Relaxed structures from a DFT study of an As vacancy near the interface of HfO2 on GaAs(110)

They can include metastable forms and reference structures, such as a clean host or a free molecule. Learned potentials proposed many of the starting structures, and made any amorphous part.

A periodic cell (As47Ga48H4Hf39O78, charge -2, net moment 1 μB), relaxed in r2SCAN:
216
Lattice="11.3358 0 0 0 12.0234 0 -0.0142 0.5917 27.5038" pbc="T T T"
As 7.042 0.122 0.021
Ga 8.197 2.289 0.101
As 1.268 0.109 0.336
As 6.871 4.387 0.261
Ga 2.829 2.058 0.442
As 1.313 4.047 0.425
Ga 8.7 10.375 0.469
Ga 8.493 6.169 0.608
As 7.322 8.326 0.646
Ga 2.685 10.15 0.571
As 1.312 8.077 0.729
Ga 2.635 6.022 0.791
Ga 5.845 0.199 2.234
As 9.796 2.188 2.202
Ga 0.002 0.233 2.417
As 4.289 2.135 2.418
Ga 5.652 4.192 2.408
As 4.303 10.254 2.396
Ga 11.293 4.1 2.457
As 4.302 6.217 2.518
Ga 5.689 8.25 2.515
As 9.926 6.154 2.557
As 9.937 10.255 2.566
Ga 11.248 8.21 2.696
Ga 8.49 2.174 4.321
As 1.399 0.226 4.446
As 7.047 0.188 4.403
Ga 2.889 2.176 4.436
As 1.429 4.17 4.421
As 7.048 4.168 4.429
Ga 2.844 10.256 4.43
Ga 2.824 6.205 4.503
Ga 8.446 6.175 4.51
As 7.068 8.212 4.522
Ga 8.469 10.237 4.53
As 1.433 8.227 4.574
Ga 5.648 0.196 6.448
As 9.888 2.199 6.354
Ga 11.316 4.201 6.416
Ga 11.316 0.203 6.479
As 4.221 2.188 6.467
Ga 5.63 4.193 6.457
As 4.213 6.208 6.518
As 9.893 6.209 6.475
Ga 5.624 8.223 6.513
As 4.206 10.23 6.473
As 9.889 10.224 6.53
Ga 11.309 8.227 6.555
Ga 8.463 2.193 8.374
As 1.378 4.217 8.415
As 1.341 0.202 8.52
As 7.046 0.189 8.465
Ga 2.774 2.198 8.456
As 7.04 4.196 8.45
Ga 2.778 6.232 8.542
Ga 8.449 6.207 8.472
As 7.034 8.223 8.511
Ga 2.786 10.247 8.511
As 1.353 8.243 8.563
Ga 8.471 10.221 8.561
As 4.166 2.196 10.429
As 9.887 2.204 10.362
Ga 11.323 4.199 10.428
Ga 5.635 0.237 10.506
Ga 5.574 4.204 10.45
As 4.205 6.235 10.534
As 9.859 6.203 10.46
Ga 5.577 8.281 10.512
As 4.156 10.271 10.531
Ga 11.245 8.21 10.582
Ga 11.259 12.201 10.577
As 9.783 10.235 10.651
Ga 8.332 2.245 12.237
As 1.49 4.093 12.357
As 6.995 4.27 12.424
Ga 8.307 6.311 12.366
As 1.399 8.104 12.535
As 6.897 8.3 12.55
Ga 2.958 2.046 12.607
Ga 2.887 6.096 12.647
Ga 2.725 10.184 12.598
As 1.328 12.208 12.613
As 6.804 0.393 12.656
Ga 8.253 10.344 12.686
Ga 11.231 4.415 14.127
Ga 4.861 1.636 14.186
As 9.916 2.295 14.15
As 9.658 6.247 14.366
Ga 11.169 8.189 14.401
Ga 5.689 4.007 14.553
Ga 5.439 8.236 14.577
Ga 11.122 12.231 14.595
As 4.216 6.051 14.74
As 3.708 9.936 14.728
As 9.778 10.206 14.713
H 8.875 2.373 15.239
O 0.968 4.821 15.542
H 6.429 8.329 15.784
O 6.363 11.264 15.793
O 7.09 4.186 15.986
O 0.42 7.93 16.291
O 0.166 0.732 16.462
Hf 4.537 11.758 16.537
Hf 8.384 5.635 16.704
Hf 1.621 6.143 16.739
O 9.25 3.889 17.234
O 8.689 7.933 17.191
O 3.197 1.172 17.307
O 5.999 1.21 17.347
Hf 10.317 9.066 17.309
Hf 7.424 11.695 17.317
O 8.639 1.381 17.53
O 6.568 6.31 17.48
O 2.787 10.724 17.539
Hf 10.503 2.351 17.589
Hf 7.016 2.881 17.579
O 2.97 4.785 17.587
O 3.254 7.368 17.654
O 5.174 3.744 17.895
O 9.106 10.668 17.877
Hf 4.674 5.867 17.968
Hf 1.388 12.178 18.001
O 5.441 10.496 18.136
O 1.172 2.426 18.188
O 0.439 5.557 18.157
Hf 3.278 2.931 18.35
Hf 3.618 9.194 18.48
O 0.217 10.34 18.636
O 8.781 5.962 18.713
Hf 7.497 7.603 18.892
O 10.601 7.914 19.04
O 10.861 0.9 19.084
O 5.321 7.878 19.244
O 7.341 11.865 19.418
O 7.253 3.221 19.629
Hf 10.595 5.908 19.631
O 10.491 3.449 19.663
Hf 9.381 11.689 19.67
O 2.018 0.674 19.944
O 2.165 8.842 19.864
O 7.694 9.317 19.904
O 4.437 2.082 20.024
O 2.324 3.714 20.033
O 4.934 5.275 19.956
Hf 6.083 10.468 20.142
O 3.945 10.422 20.225
Hf 0.206 9.079 20.338
Hf 0.781 2.367 20.435
O 7.309 6.818 20.778
Hf 8.85 3.375 20.934
Hf 5.592 3.462 20.899
O 9.01 1.27 20.967
O 0.71 6.397 21.043
O 10.248 10.55 21.063
Hf 3.573 0.517 21.203
O 9.466 5.272 21.231
Hf 5.307 6.878 21.189
Hf 2.315 5.148 21.521
O 3.342 7.046 21.506
O 5.538 11.924 21.501
O 10.059 7.995 21.69
O 5.3 8.899 21.8
Hf 3.125 9.157 21.765
O 0.153 1.27 22.089
O 0.939 3.682 22.091
O 7.263 4.34 22.095
O 4.147 4.233 22.193
O 1.148 8.921 22.247
O 2.922 1.813 22.54
Hf 8.232 6.296 22.534
O 8 11.208 22.514
O 5.984 2.263 22.594
O 3.108 11.056 22.615
Hf 9.307 9.611 22.748
Hf 9.612 0.819 22.913
O 9.361 2.966 22.866
O 5.928 6.542 23.116
Hf 0.238 7.223 23.053
O 7.773 8.357 23.261
Hf 6.381 12.26 23.294
O 1.8 5.857 23.357
O 10.029 6.042 23.613
Hf 0.946 2.393 23.718
Hf 5.839 8.666 23.839
O 10.287 11.112 23.793
Hf 4.243 3.015 23.883
O 3.581 8.802 23.932
Hf 7.637 3.215 23.989
O 7.919 1.21 24.152
O 10.287 8.572 24.199
O 5.636 10.62 24.228
O 4.682 0.973 24.441
O 7.842 5.361 24.459
O 10.737 1.432 24.642
Hf 3.509 11.423 24.562
O 4.025 5.063 24.723
O 1.794 12.45 24.7
O 2.459 3.209 24.779
O 5.928 3.55 24.936
O 0.209 4.213 24.893
Hf 5.833 5.705 25.128
O 0.935 7.259 25.163
Hf 2.065 5.242 25.259
Hf 9.851 5.101 25.377
O 1.01 9.849 25.369
Hf 0.05 11.682 25.418
O 5.73 7.643 25.505
Hf 2.606 8.536 25.658
O 8.825 3.414 25.799
Hf 10.775 8.583 26.091
O 3.475 10.318 26.311
O 3.155 6.761 26.43
O 9.761 6.792 26.575
O 10.033 10.431 26.604
H 3.861 2.635 26.785
H 6.399 8.884 26.959

A periodic cell (As47Ga48H4Hf39O78, charge -1), relaxed in r2SCAN:
216
Lattice="11.3358 0 0 0 12.0234 0 -0.0142 0.5917 27.5038" pbc="T T T"
Ga 8.217 2.311 0.069
As 1.236 0.116 0.332
As 6.895 4.402 0.273
Ga 2.804 2.066 0.424
As 1.29 4.058 0.384
Ga 8.7 10.4 0.446
Ga 8.499 6.195 0.579
As 7.327 8.356 0.643
Ga 2.643 10.154 0.591
As 1.266 8.087 0.713
Ga 2.601 6.038 0.779
Ga 5.821 0.228 2.193
As 9.783 2.213 2.187
Ga 11.311 0.261 2.41
As 4.265 2.159 2.405
Ga 11.283 4.123 2.423
Ga 5.631 4.214 2.385
As 4.285 10.279 2.385
As 4.286 6.243 2.485
As 9.916 6.177 2.541
Ga 5.673 8.276 2.489
As 9.923 10.282 2.551
Ga 11.223 8.234 2.684
Ga 8.465 2.198 4.286
As 7.022 0.214 4.368
As 1.384 0.258 4.434
Ga 2.872 2.207 4.422
As 1.416 4.201 4.387
As 7.029 4.192 4.402
Ga 2.821 10.285 4.405
Ga 2.809 6.236 4.46
Ga 8.424 6.199 4.48
As 7.051 8.238 4.495
Ga 8.442 10.265 4.496
As 1.416 8.256 4.556
As 9.861 2.228 6.322
Ga 5.619 0.224 6.401
Ga 5.615 4.229 6.417
Ga 11.294 4.227 6.366
As 4.176 10.262 6.447
Ga 11.287 0.236 6.452
As 4.206 2.224 6.457
As 4.207 6.243 6.467
As 9.871 6.236 6.451
Ga 5.605 8.267 6.47
Ga 11.281 8.252 6.524
As 9.868 10.256 6.496
Ga 8.439 2.225 8.333
As 7.012 0.229 8.424
Ga 2.741 2.218 8.428
As 1.353 4.244 8.362
As 7.038 4.246 8.402
Ga 8.425 6.274 8.441
As 1.315 0.234 8.504
Ga 2.76 6.253 8.457
As 1.326 8.246 8.536
As 7.017 8.286 8.469
Ga 2.739 10.263 8.463
Ga 8.469 10.28 8.524
As 9.857 2.251 10.325
Ga 11.222 4.28 10.306
As 4.144 2.22 10.412
Ga 5.563 4.223 10.362
Ga 5.546 8.283 10.441
Ga 5.564 12.233 10.426
As 4.16 6.253 10.453
As 9.784 6.256 10.464
As 4.1 10.263 10.485
Ga 11.325 0.291 10.614
Ga 11.242 8.255 10.568
As 9.869 10.298 10.579
Ga 8.325 2.226 12.211
As 1.271 4.328 12.272
As 6.833 4.149 12.445
Ga 8.215 6.196 12.389
As 6.912 8.239 12.446
As 7.004 12.227 12.427
Ga 2.868 2.479 12.526
Ga 2.746 6.285 12.495
As 1.327 8.288 12.589
Ga 8.405 10.183 12.572
Ga 2.769 10.354 12.603
As 1.423 0.392 12.721
Ga 4.672 3.869 13.744
As 9.843 2.268 14.133
Ga 11.104 4.423 14.177
Ga 5.477 0.679 14.308
As 9.451 6.186 14.455
Ga 11.058 8.099 14.467
Ga 5.498 8.179 14.459
As 4.237 10.289 14.489
As 4.02 6.147 14.584
Ga 11.084 12.245 14.63
As 9.724 10.199 14.71
H 8.806 2.307 15.232
O 0.99 4.808 15.455
H 6.452 8.308 15.703
O 0.397 7.849 16.282
O 0.062 0.677 16.499
O 7.229 3.376 16.636
O 6.681 12.104 16.623
Hf 8.295 5.004 16.712
Hf 1.75 6.026 16.693
Hf 4.459 11.797 16.787
O 9.94 3.995 16.906
O 2.857 1.067 16.959
O 8.388 8.504 17.282
Hf 10.39 9.083 17.338
O 3.193 4.558 17.36
O 6.535 6.085 17.411
Hf 10.633 2.325 17.605
Hf 7.36 10.454 17.552
O 2.837 10.655 17.617
O 3.282 7.251 17.651
O 5.326 10.076 17.703
O 9.309 10.812 17.908
Hf 6.836 1.999 17.988
Hf 1.377 12.095 17.993
O 4.965 1.259 18.051
Hf 4.698 5.705 18.134
O 8.859 1.528 18.151
O 1.234 2.45 18.203
Hf 3.387 2.695 18.332
O 0.75 5.58 18.277
O 5.268 3.705 18.535
O 8.858 5.912 18.459
Hf 3.693 9.067 18.507
O 0.34 10.191 18.502
Hf 7.439 7.416 18.75
O 10.53 7.896 19.01
O 11.078 0.849 19.228
O 5.304 7.627 19.197
O 7.191 11.813 19.267
O 7.365 9.336 19.464
Hf 10.677 5.867 19.551
Hf 9.319 11.986 19.566
O 10.546 3.494 19.681
O 2.198 0.726 19.832
O 7.269 2.943 19.831
O 2.192 8.948 19.922
O 2.433 3.731 19.971
O 4.657 5.359 20.187
O 4.218 10.338 20.22
O 4.384 2.094 20.319
Hf 0.178 9.087 20.326
Hf 0.877 2.437 20.378
Hf 6.25 10.531 20.646
O 7.347 6.887 20.737
Hf 5.544 3.547 20.818
O 10.145 10.562 20.909
Hf 8.878 3.412 20.955
O 0.726 6.428 21.009
O 8.982 1.285 21.095
O 9.453 5.346 21.118
Hf 3.523 0.569 21.315
Hf 5.355 6.941 21.252
Hf 2.449 5.178 21.463
O 3.383 7.151 21.587
O 5.464 12.113 21.645
O 10.068 8.04 21.664
Hf 3.133 9.185 21.78
O 5.378 8.922 21.888
O 0.274 1.326 22.059
O 1.049 3.742 22.05
O 7.295 4.396 22.069
O 1.137 8.971 22.235
O 7.603 10.857 22.249
O 4.141 4.214 22.303
Hf 8.273 6.317 22.522
O 2.916 1.836 22.686
O 6.056 2.341 22.74
Hf 9.3 9.634 22.683
O 3.115 11.05 22.655
Hf 9.802 0.971 22.933
O 9.434 3.08 22.893
Hf 0.278 7.232 23.012
O 5.978 6.56 23.151
O 1.875 5.905 23.322
O 7.829 8.326 23.292
Hf 6.371 12.319 23.403
O 10.063 6.056 23.559
Hf 1.071 2.488 23.702
O 10.149 11.18 23.761
Hf 7.631 3.226 23.942
Hf 5.909 8.691 23.925
Hf 4.318 3.051 23.968
O 3.627 8.854 23.988
O 8.025 1.172 24.064
O 10.311 8.615 24.143
O 5.677 10.636 24.337
O 7.894 5.348 24.436
O 4.716 0.97 24.509
O 10.862 1.493 24.63
Hf 3.542 11.398 24.614
O 0.268 4.258 24.829
O 4.095 5.094 24.785
O 1.841 12.418 24.772
O 2.516 3.256 24.857
O 6.008 3.57 25.039
O 0.935 7.28 25.134
Hf 2.111 5.299 25.228
Hf 5.911 5.711 25.168
Hf 9.889 5.092 25.336
O 0.994 9.874 25.346
Hf 0.067 11.699 25.42
O 5.802 7.646 25.561
Hf 2.588 8.56 25.665
O 8.88 3.41 25.799
Hf 10.75 8.592 26.039
O 3.15 6.802 26.431
O 3.462 10.318 26.361
O 9.751 6.796 26.529
O 10.024 10.447 26.575
H 3.877 2.59 26.808
H 6.392 8.947 26.969
As 7.033 0.741 27.497

A periodic cell (As47Ga48H4Hf39O78, charge -2, net moment 1 μB), relaxed in r2SCAN:
216
Lattice="11.3358 0 0 0 12.0234 0 -0.0142 0.5917 27.5038" pbc="T T T"
As 7.041 0.135 0.016
Ga 8.22 2.292 0.088
As 1.225 0.118 0.299
As 6.895 4.381 0.285
Ga 2.803 2.061 0.445
As 1.294 4.056 0.425
Ga 8.69 10.383 0.455
Ga 8.502 6.176 0.607
As 7.323 8.329 0.649
Ga 2.63 10.157 0.574
As 1.245 8.096 0.704
Ga 2.592 6.054 0.783
Ga 5.829 0.203 2.227
As 9.792 2.191 2.207
Ga 11.331 0.24 2.399
As 4.275 2.137 2.43
Ga 5.644 4.192 2.41
As 4.284 10.255 2.382
Ga 11.292 4.098 2.465
As 4.288 6.221 2.495
Ga 5.679 8.252 2.503
As 9.929 6.154 2.562
As 9.93 10.263 2.554
Ga 11.235 8.217 2.698
Ga 8.483 2.173 4.319
As 1.406 0.225 4.424
As 7.041 0.185 4.401
As 1.436 4.165 4.427
As 7.041 4.167 4.437
Ga 2.849 10.254 4.428
Ga 2.897 2.173 4.466
Ga 2.825 6.204 4.488
Ga 8.448 6.169 4.509
As 7.069 8.209 4.508
Ga 8.467 10.237 4.516
As 1.436 8.227 4.567
Ga 11.328 0.2 6.448
As 9.889 2.192 6.353
Ga 11.331 4.183 6.424
Ga 5.662 0.187 6.461
As 4.239 2.181 6.509
Ga 5.634 4.196 6.469
As 4.218 6.205 6.5
As 9.908 6.197 6.475
Ga 5.632 8.217 6.497
As 4.214 10.225 6.476
As 9.902 10.217 6.51
Ga 11.322 8.218 6.554
Ga 8.449 2.206 8.362
As 1.411 4.183 8.423
As 1.359 0.194 8.486
Ga 2.814 2.171 8.524
As 7.039 4.204 8.466
Ga 2.801 6.208 8.527
Ga 8.475 6.2 8.475
As 7.048 8.215 8.489
Ga 2.803 10.232 8.521
Ga 8.489 10.209 8.536
As 7.062 12.204 8.479
As 1.383 8.217 8.563
As 9.837 2.232 10.358
Ga 0.003 4.173 10.414
Ga 11.204 0.229 10.461
As 4.23 2.159 10.529
Ga 5.626 4.179 10.509
As 4.234 6.199 10.514
As 9.913 6.175 10.452
Ga 5.595 8.235 10.484
As 4.203 10.26 10.539
Ga 11.312 8.196 10.602
As 9.849 10.204 10.589
Ga 5.716 12.223 10.573
Ga 8.326 2.187 12.294
As 1.501 4.146 12.364
Ga 8.381 6.161 12.363
As 7.048 8.206 12.423
As 6.947 4.174 12.544
Ga 2.686 10.318 12.52
As 1.221 12.289 12.48
Ga 2.887 2.081 12.634
Ga 2.937 6.126 12.623
As 1.487 8.156 12.571
Ga 8.362 10.315 12.602
As 6.882 12.288 12.719
As 9.951 2.326 14.173
Ga 11.304 4.449 14.184
As 9.742 6.255 14.351
Ga 11.216 8.213 14.409
Ga 5.935 7.579 14.529
As 9.84 10.212 14.648
Ga 11.16 12.264 14.597
Ga 5.528 3.743 14.675
As 4.187 5.916 14.737
As 3.05 10.953 14.814
Ga 5.042 9.755 15.122
H 7.274 7.013 15.224
H 8.954 2.363 15.315
Hf 4.736 0.97 15.599
O 1.05 4.918 15.579
O 5.993 11.298 15.735
O 7.068 4.278 15.982
O 0.384 8.002 16.316
O 0.144 0.836 16.45
Hf 8.287 5.805 16.628
Hf 1.624 6.249 16.816
O 6.266 1.334 17.03
O 3.427 1.404 17.036
O 9.178 3.982 17.229
O 8.598 8.084 17.217
Hf 10.229 9.178 17.27
O 6.504 6.443 17.482
Hf 6.99 11.466 17.49
Hf 10.539 2.529 17.635
Hf 7.188 3.015 17.607
O 3.276 7.512 17.649
O 2.991 4.906 17.676
O 2.65 10.76 17.73
O 8.867 10.781 17.7
O 8.801 1.525 17.948
O 5.253 3.8 17.894
Hf 1.405 12.284 17.937
O 1.294 2.517 18.119
Hf 4.677 5.985 18.085
O 0.408 5.624 18.185
Hf 3.368 3.032 18.341
O 5.704 10.147 18.308
Hf 3.674 9.353 18.525
O 11.287 10.567 18.61
O 8.765 6.094 18.672
Hf 7.429 7.664 18.963
O 10.676 8.063 19.005
O 11.028 1.048 19.116
O 5.268 7.723 19.352
Hf 9.415 11.897 19.406
O 7.27 11.915 19.471
O 10.552 3.533 19.645
Hf 10.572 6.088 19.638
O 7.256 3.333 19.674
O 2.119 0.762 19.854
O 2.122 9.053 19.9
O 4.482 2.114 20.019
O 4.895 5.224 20.028
O 2.385 3.763 20.05
O 7.791 9.287 20.058
Hf 0.147 9.297 20.342
O 4.102 10.444 20.293
Hf 0.854 2.438 20.39
Hf 6.25 10.493 20.496
O 7.264 6.794 20.822
O 9.018 1.328 20.901
Hf 8.893 3.442 20.902
Hf 5.605 3.461 20.955
O 10.129 10.759 21.03
O 0.706 6.382 21.077
Hf 3.563 0.558 21.216
O 9.449 5.35 21.196
Hf 5.268 6.818 21.268
Hf 2.322 5.173 21.544
O 3.299 7.089 21.496
O 10.105 8.095 21.59
O 5.482 12.082 21.589
Hf 3.114 9.188 21.767
O 5.298 8.862 21.88
O 0.256 1.281 22.031
O 0.96 3.711 22.1
O 7.297 4.33 22.136
O 1.123 8.993 22.246
O 4.174 4.276 22.266
O 7.583 10.908 22.341
O 2.948 1.86 22.564
Hf 8.196 6.268 22.572
Hf 9.192 9.624 22.628
O 3.077 11.087 22.613
O 5.995 2.302 22.689
Hf 9.735 0.875 22.762
O 9.404 2.992 22.827
Hf 0.234 7.275 23.013
O 5.92 6.508 23.19
O 7.768 8.284 23.284
O 1.826 5.916 23.385
Hf 6.335 12.256 23.371
O 10.029 6.074 23.589
Hf 1 2.414 23.706
O 10.086 11.139 23.742
Hf 4.276 3.038 23.947
Hf 5.847 8.67 23.893
O 7.989 1.138 24.006
Hf 7.661 3.17 23.971
O 3.554 8.83 23.954
O 10.231 8.618 24.12
O 5.585 10.613 24.322
O 4.651 0.973 24.491
O 10.752 1.448 24.548
O 7.867 5.328 24.482
Hf 3.468 11.419 24.573
O 1.755 12.452 24.691
O 2.467 3.22 24.815
O 4.048 5.044 24.818
O 0.222 4.227 24.87
O 5.982 3.538 24.985
O 0.872 7.297 25.147
Hf 5.866 5.691 25.173
Hf 2.061 5.255 25.262
O 0.949 9.883 25.316
Hf 9.858 5.103 25.353
Hf 11.308 11.687 25.354
O 5.733 7.63 25.55
Hf 2.542 8.558 25.647
O 8.864 3.384 25.792
Hf 10.707 8.594 26.009
O 3.409 10.326 26.325
O 3.098 6.795 26.42
O 9.731 6.8 26.547
O 9.986 10.456 26.562
H 3.864 2.63 26.814
H 6.401 8.876 26.962

A periodic cell (As47Ga48H4Hf39O78, net moment 1 μB), relaxed in r2SCAN:
216
Lattice="11.3358 0 0 0 12.0234 0 -0.0142 0.5917 27.5038" pbc="T T T"
Ga 8.206 2.308 0.11
As 1.229 0.13 0.305
As 6.887 4.405 0.285
Ga 2.802 2.079 0.424
As 1.281 4.071 0.406
Ga 8.675 10.412 0.46
Ga 8.483 6.205 0.606
As 7.312 8.36 0.641
Ga 2.637 10.172 0.579
As 1.26 8.11 0.705
Ga 2.59 6.057 0.788
Ga 5.815 0.225 2.198
As 9.786 2.21 2.199
Ga 11.318 0.259 2.4
As 4.262 2.156 2.404
Ga 11.274 4.125 2.445
Ga 5.626 4.21 2.398
As 4.281 10.278 2.375
As 4.284 6.241 2.487
As 9.915 6.179 2.549
Ga 5.668 8.274 2.494
As 9.922 10.285 2.545
Ga 11.22 8.237 2.684
Ga 8.47 2.19 4.303
As 1.389 0.249 4.426
As 7.029 0.206 4.365
Ga 2.875 2.197 4.428
As 1.421 4.191 4.396
As 7.037 4.183 4.406
Ga 2.824 10.278 4.399
Ga 2.814 6.225 4.467
Ga 8.428 6.192 4.489
As 1.425 8.247 4.543
As 7.056 8.232 4.497
Ga 8.45 10.258 4.494
As 9.876 2.214 6.338
Ga 5.628 0.213 6.393
Ga 5.63 4.206 6.423
Ga 11.312 4.21 6.382
As 9.887 6.219 6.449
As 4.19 10.248 6.437
Ga 11.304 0.225 6.451
As 4.216 2.209 6.461
As 4.224 6.219 6.465
Ga 5.611 8.248 6.475
Ga 11.299 8.231 6.513
As 9.891 10.239 6.482
As 7.039 0.206 8.407
Ga 8.453 2.213 8.35
As 1.375 4.217 8.38
As 7.048 4.222 8.412
Ga 8.441 6.24 8.431
Ga 2.753 10.247 8.446
As 1.341 0.225 8.502
Ga 2.783 2.204 8.458
Ga 2.8 6.217 8.466
As 1.373 8.209 8.506
As 7.034 8.256 8.472
Ga 8.48 10.247 8.493
Ga 11.256 4.246 10.335
As 9.857 2.229 10.363
Ga 5.615 4.188 10.404
As 9.802 6.22 10.448
Ga 5.576 12.225 10.389
As 4.175 2.205 10.459
As 4.208 6.215 10.466
Ga 5.579 8.247 10.454
Ga 11.285 8.185 10.512
As 4.142 10.237 10.459
As 9.95 10.235 10.496
Ga 0.001 0.276 10.598
Ga 8.388 2.336 12.312
As 1.351 4.254 12.274
As 7.199 12.191 12.284
Ga 8.236 6.166 12.367
As 6.819 4.164 12.521
Ga 2.806 6.213 12.503
As 1.364 8.212 12.527
As 6.94 8.232 12.484
Ga 8.564 10.105 12.489
Ga 2.675 10.31 12.452
As 1.448 0.386 12.67
Ga 3.002 2.435 12.662
Ga 6.033 11.337 14.122
As 9.946 2.286 14.197
Ga 4.828 3.684 14.172
Ga 11.2 4.459 14.159
As 9.561 6.247 14.379
Ga 11.129 8.162 14.415
Ga 5.479 8.048 14.496
As 4.015 10.164 14.47
As 4.016 6.1 14.621
Ga 11.172 12.234 14.594
As 9.804 10.204 14.673
H 8.937 2.303 15.327
O 1.034 4.887 15.469
H 6.332 8.359 15.786
O 6.613 11.166 15.866
O 0.405 7.944 16.283
O 7.406 3.609 16.392
O 0.179 0.703 16.478
Hf 8.449 5.208 16.64
Hf 1.703 6.165 16.7
Hf 4.477 11.635 16.773
O 10.02 4.102 16.95
O 5.708 1.019 17.336
O 3.112 1.079 17.292
O 8.402 8.494 17.308
Hf 10.404 9.142 17.349
O 6.593 6.138 17.375
O 3.029 4.734 17.496
Hf 7.374 10.311 17.515
Hf 10.613 2.357 17.552
O 3.304 7.345 17.574
O 2.786 10.619 17.57
O 9.27 10.883 17.806
Hf 6.839 2.464 17.869
O 5.295 10.148 17.909
O 5.173 3.686 17.972
Hf 4.719 5.769 18.022
Hf 1.381 12.13 18.041
O 8.784 1.661 18.112
O 1.215 2.474 18.195
Hf 3.286 2.898 18.338
O 0.7 5.726 18.292
O 8.884 5.971 18.499
O 0.303 10.291 18.533
Hf 3.628 9.07 18.556
Hf 7.416 7.374 18.83
O 10.542 7.98 19.041
O 11.009 0.917 19.174
O 5.249 7.58 19.211
O 7.197 11.694 19.25
O 7.355 9.26 19.489
Hf 9.218 12.055 19.503
Hf 10.656 5.922 19.591
O 10.527 3.55 19.712
O 7.179 3.22 19.794
O 2.068 0.688 19.932
O 2.132 8.957 19.931
O 4.435 2.08 20.041
O 2.375 3.741 20.032
O 4.935 5.184 20.03
O 4.139 10.369 20.274
Hf 0.808 2.428 20.402
Hf 0.119 9.199 20.365
Hf 6.203 10.493 20.604
O 7.294 6.868 20.797
O 10.046 10.657 20.908
O 8.875 1.342 21.047
Hf 5.537 3.429 21.014
Hf 8.842 3.478 20.959
O 0.664 6.409 21.088
O 9.398 5.39 21.162
Hf 5.285 6.79 21.247
Hf 3.523 0.571 21.268
Hf 2.302 5.176 21.535
O 3.324 7.073 21.471
O 5.48 12.157 21.571
O 10.059 8.112 21.664
O 5.323 8.834 21.845
Hf 3.115 9.166 21.791
O 0.209 1.314 22.061
O 0.957 3.721 22.098
O 7.262 4.375 22.16
O 1.114 8.989 22.249
O 4.123 4.29 22.294
O 7.513 10.822 22.253
O 2.934 1.875 22.603
Hf 8.2 6.311 22.585
O 3.1 11.07 22.625
Hf 9.224 9.646 22.692
O 5.969 2.334 22.751
Hf 9.729 0.961 22.877
O 9.391 3.069 22.886
Hf 0.221 7.277 23.051
O 5.923 6.533 23.175
O 7.78 8.313 23.313
O 1.822 5.93 23.372
Hf 6.303 12.286 23.382
O 10.014 6.081 23.595
Hf 0.995 2.457 23.735
O 10.077 11.187 23.75
Hf 5.84 8.667 23.89
O 3.561 8.798 23.94
O 7.953 1.152 24.03
Hf 4.261 3.069 24
Hf 7.632 3.215 24.016
O 10.254 8.642 24.162
O 5.572 10.623 24.285
O 4.655 0.982 24.507
O 7.851 5.361 24.5
O 10.759 1.488 24.614
Hf 3.458 11.435 24.595
O 1.757 12.478 24.693
O 2.453 3.248 24.848
O 4.043 5.073 24.822
O 0.215 4.253 24.859
O 5.964 3.565 25.037
Hf 5.86 5.716 25.208
O 0.883 7.306 25.157
Hf 2.057 5.292 25.272
O 0.967 9.908 25.323
Hf 9.851 5.115 25.371
Hf -0.004 11.704 25.402
O 5.731 7.657 25.552
Hf 2.554 8.568 25.658
O 8.849 3.403 25.8
Hf 10.719 8.61 26.058
O 3.429 10.334 26.322
O 3.112 6.811 26.426
O 9.733 6.82 26.552
O 10 10.474 26.574
H 3.862 2.633 26.788
H 6.385 8.931 26.96
As 7.015 0.748 27.498
